DFT results

Compound & Space group & Case & Method & Remark & Result \\
\hline
Ru3Ga & P63/mmc & (0001) surface, 8.7 Å film & RPBE & - & density of states N(E) averaged over approximately E$_F$ ± 0.2 eV 1.325 states/eV per atom; degree of spin polarisation around E$_F$ 4.66 %; largest on-site spin moment 0.395 μB \\
WVS4 & P-6m2 & neutral Cu interstitial, 24-atom cell, from the pure elements & PET-OMat-S (machine-learned potential) & doubtful: it includes the strain energy of another functional's geometry & ΔE$_f$ 0.44 eV \\